Computed values

Q: What does HSE06 ΔSCF on r2SCAN+rVV10 geometries give for an S atom (in a molecule with no bond to the surface; bonded to 2 C) of intact adsorbed thiophene on amorphous HfO2 with 6.7 OH per nm² (coverage 0.84 per nm²) (remark: its lab check passed, but had no case like this; one small patch, and a learned potential made the glass)?
A: The S 2p3/2 binding energy (referenced to the vacuum level of the adsorbate-free surface, calibrated to one measured line) is 168.92 eV.

Q: What does r2SCAN+rVV10 give for the reaction Si-C + CH3OH → Si-OCH3 + H-C of one molecule with one Si-C bond in non-crystalline SiC hydrogenated to 42 at.% H (cell formula Si<sub>40</sub>C<sub>44</sub>H<sub>60</sub>) (reacted structure, one 1.86 Å bond chosen as representative, attacked Si (1 H, 3 C), leaving C (4 Si, at 95°, 104° and 109° to the bond)) (remark: the glass is a bond-switching model)?
A: The d(Si–C) between the attacked and leaving atoms is 2.99 Å, the r(Si_attacked–O_molecule) is 1.65 Å, the internuclear distance r from the transferred H to the O of the attacking molecule is 2.15 Å and the r(leaving C···transferred H) is 1.08 Å.

Q: What does r2SCAN meta-GGA give for the (Ca<sub>Al</sub>–Cl<sub>O</sub>) defect complex in sapphire (aluminium oxide) (ground-state configuration in each charge state) (remark: the supercell may bias an open shell's anisotropy; not checked against measurements)?
A: The linear strain dependence of the formation energy under in-plane biaxial tension on (001), defect charge +1, Fermi level pinned at the valence band edge is -551 meV/%, the minimum ∂E<sub>form</sub>/∂ε over orientations, uniaxial tension along [100] with lateral relaxation, charge state +1, Fermi level at E<sub>v</sub> is -231 meV/% and the max ∂E<sub>form</sub>/∂ε for [100] uniaxial stress, tension positive, maximum taken over orientations, charge state q = +1, ε<sub>F</sub> = VBM is -147 meV/%.

Task: estimate the r2SCAN meta-GGA result for an O atom (bonded to 1 Ga and 3 Zn; 3.18 Å from the defect) at interstitial H (charge -1; as H on metal; nearest metals Zn at 1.6 Å, Zn at 1.7 Å, Ga at 3.3 Å, Zn at 3.4 Å and Zn at 3.5 Å) in a-Ga-Zn-O (cation ratio Ga:Zn = 1:5) (remark: not checked against measurements; a learned potential made the glass; usually not the lowest form at this charge; includes a lasting rearrangement of the glass; without the cell's charged background, about 0.2 eV higher per unit of positive charge; with the core hole its sign may differ).
Answer: ΔE<sub>B</sub>(O 1s, initial state) with respect to the pristine-film O average 0.40 eV and initial-state O 1s core-level shift (CLS) from the same atom's binding energy in the pristine structure -0.39 eV

Q: What does HSE06-D3(BJ)//r2SCAN+rVV10 give for the reaction Y* + 3 F* + 2 HCOOH(g) → Y vacancy + YF(HCOO)2(g) + 2 HF(g) at a top Y atom (originally bonded to 3 O and 3 F) on fluorine-terminated bixbyite-type Y<sub>2</sub>O<sub>3</sub>(111) with a F surface density of 3.1 nm⁻² (1.94 nm^2 surface supercell) (remark: r2SCAN+rVV10 missed its lab check on which materials etch)?
A: The overall reaction energy per removed atom is 7.93 eV.

Task: estimate the r2SCAN meta-GGA result for an O atom (bonded to 2 In and 1 Ga; 3.20 Å from the defect) at an O vacancy holding one H (charge +1; as H on metal; the missing O was bonded to 4 In; nearest metals In at 2.2 Å, In at 2.2 Å, In at 2.4 Å, In at 2.6 Å and In at 3.6 Å) in amorphous In-Ga oxide (In:Ga = 2:1) (remark: such values missed their lab check; a learned potential made the glass).
Answer: electric quadrupole coupling constant C_Q of the O-17 nucleus 3.84 MHz and EFG tensor asymmetry 0.89

Q: What does HSE06 hybrid DFT give for an O-vacancy defect with SH added, near the a-SiO<sub>2</sub>/a-InGaZnO<sub>4</sub> heterointerface (distance from interface 1 into the amorphous InGaZnO<sub>4</sub>: 0.8 Å) (remark: one site in one model; the passivant doesn't stay bonded at the defect)?
A: The total spin moment in charge state +5 is 0.00 μB.

Q: What does binary-encounter-Bethe (BEB) theory on G0W0 levels//ωB97X-D3(BJ) give for gaseous TaF4(NH2) (name: amidotetrafluorotantalum) (remark: not checked against measurements)?
A: The electron-impact total ionization cross section (TICS) at 12 eV is 0.0370 Å², the electron-impact total ionization cross section (TICS) at 15 eV is 0.293 Å², the electron-impact total ionization cross section (TICS) at 20 eV is 2.05 Å², the electron-impact total ionization cross section (TICS) at 30 eV is 5.45 Å², the electron-impact total ionization cross section (TICS) at 50 eV is 8.96 Å² and the electron-impact total ionization cross section (TICS) at 70 eV is 10.4 Å².

Q: What does PBEsol ΔSCF on r2SCAN+rVV10 geometries give for a surface Ti atom (bonded to 8 Si, and to Cl of the adsorbate; 0.1 Å above the adsorbate-free surface's top heavy atom; one of 2 alike) beside reacted SiCl2 (split into Si (on Si and Ti) and 2 × Cl (on Ti)) on clean (001)-oriented C54 TiSi<sub>2</sub> surface (surface coverage 0.64 nm⁻²) (remark: its lab check passed, but had no case like this; the thin slab distorts; the surface is metastable, as it has a lower form; other products may be lower)?
A: The ΔBE(Ti 2p3/2) vs. the substrate peak is 0.81 eV.

Task: estimate the HSE06 on r2SCAN+rVV10 geometries result for polar orthorhombic (Pca21) ZrO<sub>2</sub> with La on 6.25% of the cation sites and F on 3.12% of the anion sites (0 GPa, one Zr<sub>30</sub>La<sub>2</sub>O<sub>62</sub>F<sub>2</sub> quasirandom supercell, spatially uniform +P to −P switching, tetragonal pathway).
Answer: computed VBM–CBM gap (at the transition state) 5.70 eV

Q: What does r2SCAN meta-GGA give for cleavage on the (110) plane of CdS (F-43m) (cut between atomic planes 2.08 Å apart, with Cd and S outermost on both sides)?
A: The cohesive stress at a rigid separation of 0.15 Å is 5.39 GPa, the cohesive stress at a rigid separation of 0.3 Å is 8.36 GPa, the cohesive stress at a rigid separation of 0.45 Å is 9.65 GPa, the cohesive stress at a rigid separation of 0.56 Å is 9.86 GPa, the cohesive stress at a rigid separation of 0.6 Å is 9.83 GPa and the cohesive stress at a rigid separation of 0.8 Å is 9.09 GPa.

Task: estimate the r2SCAN meta-GGA result for the (Ge<sub>Si</sub>–N<sub>i</sub>) defect complex in diamond cubic elemental silicon (total magnetic moment 1 μB for q = 0 and 0 μB for q = -1, metastable configuration at q = -1) (remark: one charge would lose its carrier to a band; such values missed their lab check).
Answer: energy released on relaxing charge state 0 from the equilibrium geometry of charge state -1 to its own 0.17 eV, Huang–Rhys factor in charge state 0, starting from the geometry of charge state -1 9.0, energy of the effective phonon mode at charge 0, 1D configuration coordinate for the 0/-1 transition 19 meV, energy released on relaxing charge state -1 from the equilibrium geometry of charge state 0 to its own 0.11 eV, Huang–Rhys factor in charge state -1, starting from the geometry of charge state 0 7.0 and energy of the effective phonon mode at charge -1, 1D configuration coordinate for the 0/-1 transition 16 meV

Task: estimate the ωB97X-D3(BJ) result for the transition state of the gas-phase ligand exchange Ti(CH3CH(CH3)O)4 + SiH2Cl2 → Ti(CH3CH(CH3)O)3Cl + SiH2ClOCH(CH3)2 (on the singlet potential energy surface).
Answer: breaking titanium–oxygen bond distance 2.02 Å, Mayer bond order of the scissile titanium–oxygen bond 0.38, breaking silicon–chlorine bond distance 2.25 Å, Mayer bond order of the scissile silicon–chlorine bond 0.73, incipient Ti–Cl bond distance 2.60 Å and Mayer bond order of the incipient Ti···Cl bond 0.39

Q: What does DD-r2SCAN give for the (P<sub>Si</sub>–V<sub>Si</sub>) defect complex in 4H-carborundum (ground-state configuration in each charge state) (remark: not checked against measurements)?
A: The relaxation volume of the defect with charge -2, electron chemical potential at the VBM is 1.6 Å³, the relaxation volume in charge state -2 with the Fermi level at the conduction band minimum is 0.7 Å³, the linear strain dependence of the formation energy under in-plane biaxial tension on (001), defect charge -2, Fermi level pinned at the valence band edge is 35 meV/%, the minimum ∂E<sub>form</sub>/∂ε over orientations, uniaxial tension along [100] with lateral relaxation, charge state -2, Fermi level at E<sub>v</sub> is -10 meV/% and the max ∂E<sub>form</sub>/∂ε for [100] uniaxial stress, tension positive, maximum taken over orientations, charge state q = -2, ε<sub>F</sub> = VBM is 28 meV/%.

Q: What does LAK on r2SCAN geometries give for an O atom (bonded to 1 In and 3 Zn; 2.90 Å from the defect) at an O vacancy holding one H (charge -1; as H on metal; the missing O was bonded to 4 Zn; nearest metals Zn at 1.9 Å, Zn at 1.9 Å, Zn at 2.0 Å, Zn at 2.5 Å and In at 3.0 Å) in a-In-Zn-O (cation ratio In:Zn = 1:5) (remark: such values missed their lab check; a learned potential made the glass; it may ionize in a larger cell; metals trap two of the electrons, and in HSE06 such forms are almost never as stable as charge +1)?
A: The electric quadrupole coupling constant C_Q of the O-17 nucleus is 3.09 MHz.

Q: What does r2SCAN meta-GGA give for W substituting for Ni at the (101) twin boundary in MnP-type NiSi (0.99 solute atoms per nm²) (remark: not checked against measurements; a lower structure may exist)?
A: The energy of segregation from the same kind of site in bulk NiSi to the most stable site (negative if bound) is -0.21 eV.

Task: estimate the HSE06 on r2SCAN geometries result for a Ga atom (bonded to 5 O at 1.91 to 2.05 Å) in a-In-Ga-O (cation ratio In:Ga = 1:5) (melt-quench model no. 3, without defects) (remark: such values missed their lab check; a learned potential made the glass).
Answer: C_Q (e²qQ/h) of ⁷¹Ga 22.3 MHz

Q: What does PBEsol ΔSCF on HSE06 geometries give for a Si atom (bonded to 4 O at 1.58 to 1.68 Å; 2.8 Å from the defect's centre; 1.5 Å into the amorphous SiO2 from the SiO2/HfO2 interface nearest the channel's upper face) at an O vacancy (charge +2; 0.6 Å into the amorphous SiO2 from the SiO2/HfO2 interface nearest the channel's upper face) in a stack of HfO2/SiO2 on Si(110) (remark: atoms' shifts narrowly missed their lab check; one small model of the interface; includes a wider rearrangement of the stack; the frozen core made Si's shifts 12% too large in test molecules; includes this model's interface dipole)?
A: The Si 2p binding energy shift with respect to the average in the interior of defect-free silicon is 4.20 eV, the silicon 2p chemical shift excluding final-state screening, referred to the average photoemission line inside the Si without the defect is 2.25 eV and the final-state shift ΔE<sub>FS</sub>(Si 2p) from the mean line inside defect-free Si is 1.95 eV.

Q: What does DFT (PBEsol) give for Mg-doped polar orthorhombic (Pca2_1) ZrO<sub>2</sub> with Mg on 3.12% of cation sites, compensating vacancies on 1.56% and uncompensated vacancies on 3.12% of the O sites (σ = 0, Zr<sub>31</sub>MgO<sub>61</sub> SQS (one configuration), monodomain, direction 1 = longest axis, direction 3 = +P defined from the fluorite structure) (remark: not checked against measurements)?
A: The e31 is -0.61 C/m2, the e32 is -1.28 C/m2, the e15 is 0.04 C/m2 and the e24 is 1.04 C/m2.

Q: What does DFT (PBEsol) give for Ge on Au's site at the 1/2⟨110⟩ 60° dislocation in Au (Fm-3m) (Burgers vector 1/2⟨110⟩, line along ⟨110⟩, glide plane (111), one defect per 8.7 Å of line)?
A: The nearest-neighbor distance of Ge at the dislocation core is 2.67 Å, the Loewdin partial charge of the germanium atom at the dislocation core is -0.78 e, the distance r from the core center, most stable site is 6.1 Å and the Voronoi excess volume of its most favourable core site before segregation is 0.0 %.

Task: estimate the ωB97M-V//r2SCAN+rVV10 result for SiH<sub>2</sub>Cl<sub>2</sub> on the bare InAs(110) surface (0.64 intact molecules per nm²) (remark: the same calculation in r2SCAN+rVV10 missed its lab check; at best metastable, as a reacted form is lower in r2SCAN+rVV10).
Answer: adsorption energy, defined as E(adsorbate/surface) − E(surface) − E(free adsorbate) -0.63 eV

Q: What does RPBE on r2SCAN geometries give for an extra Sb atom in amorphous Ru50Ti50 (relaxed from the largest voids, mean over sites) (remark: not checked against measurements; a learned potential made the glass)?
A: The formation energy in the Sb-rich limit (bulk Sb reference) is 0.30 eV and the saddle-point solution energy of the lowest-barrier hop vs. bulk Sb is 1.13 eV.

Task: estimate the r2SCAN+rVV10 result for a Si atom (in C5H16NSi2; bonded to N and 3 C) of reacted SiMe3(NHSiMe3) (split into C5H16NSi2 (on Al and N) and CH3 (on Al)) on clean AlN(10-10) (surface coverage 0.59 nm⁻²) (remark: other products may be lower).
Answer: length of the Si–N bond 1.83 Å, length of the shortest silicon–carbon bond 1.85 Å, largest bonded Si–C distance 1.87 Å and height relative to the topmost heavy atom of the surface before adsorption 3.3 Å

Task: estimate the r2SCAN ΔSCF on r2SCAN+rVV10 geometries result for an N atom (in C11H22HfN3; bonded to 2 C and Hf; one of 2 alike) of reacted HfCp(NMe2)3 (split into C11H22HfN3 (on Al and Ru) and H (on Ru)) on clean RuAl(110) (surface coverage 1.00 nm⁻²) (remark: not checked against measurements; other products may be lower; the hole is probably overscreened in this small cell).
Answer: core-level N 1s binding-energy shift (relative to N bonded to 2 C and Hf in gaseous HfCp(NMe2)3, a mean over 3 such atoms, after adding the adsorbate-free surface's work function) -0.31 eV and final-state (screening) part of the N 1s shift (relative to N bonded to 2 C and Hf in gaseous HfCp(NMe2)3, a mean over 3 such atoms, after adding the adsorbate-free surface's work function) -1.56 eV

Q: What does binary-encounter-Bethe (BEB) theory on Hartree-Fock orbitals with an ωB97M-V threshold give for gaseous GaH3(PMe3) (name: trihydrido(trimethylphosphine)gallium) (remark: not checked against measurements)?
A: The electron-impact total ionization cross section (TICS) at 10 eV is 0.0893 Å², the electron-impact total ionization cross section (TICS) at 12 eV is 0.979 Å², the electron-impact total ionization cross section (TICS) at 15 eV is 2.53 Å² and the electron-impact total ionization cross section (TICS) at 20 eV is 6.04 Å².

Q: What does DFT (PBEsol) give for sphalerite-type AlN with Sr and Hf occupying 16.7% and 16.7% of the cation sublattice, respectively (0 GPa, Al<sub>32</sub>Sr<sub>8</sub>Hf<sub>8</sub>N<sub>48</sub> quasirandom supercell, single configuration) (remark: not checked against measurements)?
A: The lattice parameter a is 4.643 Å.

Task: estimate the r2SCAN+rVV10 result for a substrate-free ZrO<sub>2</sub> film 6 cation layers thick, cut parallel to the (001) plane of the antipolar Pbca crystal (Miller indices referred to a 10.1 × 5.3 × 5.1 Å cell, clean surfaces, 2 Y substituting for Zr and 1 O vacancy per 53 Å² cell, dopants in the central layers) (remark: not checked against measurements; the doped film is only metastable).
Answer: average change in bond vectors upon doping, cation layer 1 counted inward from the surface, mean over both sides 0.23 Å, average change in bond vectors upon doping, cation layer 2 counted inward from the surface, mean over both sides 0.20 Å and average change in bond vectors upon doping, cation layer 3 counted inward from the surface, mean over both sides 0.28 Å

Q: What does r2SCAN meta-GGA give for an O atom (bonded to 3 Ga and 1 Zn; 2.89 Å from the defect) at an O vacancy holding one H (charge +1; as H on metal; the missing O was bonded to 1 In, 2 Ga and 1 Zn; nearest metals Ga at 1.8 Å, In at 2.3 Å, Ga at 2.8 Å, Zn at 2.9 Å and Zn at 3.2 Å) in amorphous In-Ga-Zn oxide (In:Ga:Zn = 1:4:1) (remark: not checked against measurements; a learned potential made the glass; without the cell's charged background, about 0.2 eV higher per unit of positive charge; with the core hole its sign may differ)?
A: The ΔE<sub>B</sub>(O 1s, initial state) with respect to the pristine-film O average is 0.42 eV and the initial-state O 1s core-level shift (CLS) from the same atom's binding energy in the pristine structure is 0.31 eV.

Task: estimate the TASK result for V_O near the orthorhombic HfO<sub>2</sub>(100)/amorphous SiO<sub>2</sub> interface (2.1 Å deep in the a-SiO<sub>2</sub> layer measured from interface 2, bonded to 2 Si) (remark: one site in one model; shallow levels aren't counted).
Answer: thermodynamically stable charge state at E<sub>F</sub> = E<sub>VBM</sub> of orthorhombic HfO<sub>2</sub> 2 e and equilibrium defect charge state for E<sub>F</sub> at the orthorhombic HfO<sub>2</sub> CBM 0.00 e

Q: What does ωB97M-V//r2SCAN+rVV10 give for the etch reaction MgCl2(s) + 2 Htfac(g) → Mg(tfac)2(g) + 2 HCl(g) (tfac = trifluoroacetylacetonate) of bulk MgCl2 (R-3m) (remark: only r2SCAN+rVV10 has a lab check's verdict)?
A: The overall reaction energy per removed atom is 1.37 eV.

Q: What does r2SCAN meta-GGA give for titanium(III) nitride (TiN) (Fm-3m) (fully relaxed (111)[11-2] shear deformation) (remark: past the first instability in r2SCAN)?
A: The τ<sub>true</sub> at shear strain γ = 17.5% is 34.1 GPa, the τ<sub>true</sub> at shear strain γ = 21% is 38.7 GPa, the τ<sub>true</sub> at shear strain γ = 24.5% is 42.2 GPa, the τ<sub>true</sub> at shear strain γ = 28% is 44.5 GPa, the τ<sub>true</sub> at shear strain γ = 31.5% is 46.4 GPa and the τ<sub>true</sub> at shear strain γ = 35% is 47.9 GPa.

Task: estimate the harmonic transition-state theory on optB88-vdW//rev-vdW-DF2 result for the reaction Ir(EtCp)(CO)2* → Ir(EtCp)(CO)* + CO* on Ir(111) precovered with 1.9 (EtCp) per nm² (1.61 nm² cell) (remark: the same calculation in rev-vdW-DF2 missed its lab check on clean surfaces' barriers; an adsorbate's ring lies on the surface, and has nearly left its metal; may be too fast, as any rise to the separated fragments isn't counted).
Answer: lg(k<sub>fwd</sub>/s⁻¹) at 200 °C 9.9, lg(k<sub>fwd</sub>/s⁻¹) at 300 °C 10.5 and lg(k<sub>fwd</sub>/s⁻¹) at 400 °C 10.9